Calculations on an Au_Fe center in FeIr3 (space group Pm-3m) (1/8 substitution) with DFT-PBEsol (remark: doubtful) yield a ΔE_sub of 1.37 eV. Calculations on Na2MnBr2Cl2 (space group Pmm2) with HLE16 (remark: doubtful) yield a harmonic average of the effective mass of holes over crystal directions of 4.449 m_0. With HISS+SOC, we obtain for La2NiCuGe2(11-20) surface (space group P-6m2) (6.2 Å thick film) an electron work function of 3.53 eV. With DFT-HSE06, we obtain for GdPdCd (space group P-62m) a calculated VBM–CBM gap of 0.00 eV. With N12, we obtain for a Bi_Cd center in Mg2CdZnS4 (space group I-42m) (1/4 substitution) (remark: doubtful: it includes the strain energy of another functional's geometry) a ΔE_sub of 2.59 eV. Calculations on ScNiAl4(110) surface (space group P21/m) (7.6 Å thick film) with BEEF-vdW yield an electron work function of 4.25 eV. With DFT (LDA), we obtain for the (100) surface of Pt2CuGa (space group I4/mmm) (4.0 Å film) an electron work function of 5.26 eV. Calculations on MgLaNi2Ga2 (space group P-3m1) with vdW-DF-C09 yield a D(E) averaged from about 0.2 eV below to about 0.2 eV above E_F of 0.623 states/eV per atom. Calculations on ordered Sc3Hf0.5Zr0.5 (space group Pmm2) with MACE-MPA-0 (machine-learned potential) yield an atomic volume of 23.3 Å³/atom. With PET-OMat-S (machine-learned potential), we obtain for VRh2Ga (space group P4/mmm) a Voigt–Reuss–Hill shear modulus of 88.74 GPa, an E_Hill of 231.4 GPa, an elastic constant C11 of 333.9 GPa, an elastic constant C12 of 98.33 GPa, an elastic constant C13 of 159.1 GPa and an elastic constant C33 of 269.6 GPa. With DFT-r2SCAN, we obtain for Ti5Ru4Ga (space group P4/mmm) a unit cell dimension a of 3.084 Å, a c-axis length of 15.36 Å, a density ρ of 8.106 g/cm3, an average distance from each atom to its closest neighbor of 2.651 Å and a shortest nearest-neighbor distance of 2.627 Å. With PET-MAD-S 1.6+D3(BJ) (machine-learned potential), we obtain for the (110) surface of YScIn2N4 (space group P4mm) (7.0 Å film) a surface energy σ of 1.26 J/m^2. With r2SCAN+SOC, we obtain for a Pb_Zr center in ZrTe (space group P-6m2) (1/18 substitution) a D(E) averaged from about 0.4 eV below to about 0.4 eV above E_F of 0.320 states/eV per atom. With DFT-r2SCAN, we obtain for the (001) surface of Ca2Pd2Au3 (space group C2/m) (12.8 Å film) a D(E) averaged from about 0.2 eV below to about 0.2 eV above E_F of 0.343 states/eV per atom. Calculations on a Cu_Ni center in Sc3Ni2Ga (space group P4/mmm) (1/8 substitution) with DFT-r2SCAN yield a D(E) averaged from about 0.4 eV below to about 0.4 eV above E_F of 0.602 states/eV per atom. With r2SCAN+rVV10, we obtain for PbGe2Br6 (space group C2/m) an electron band mass of 0.41 m_0.